schafarzikite-type MgSb2O4 | DFT (r2SCAN) (remark: no self-trapped carrier was found) | energy gain on self-trapping of an excess electron 0.00 eV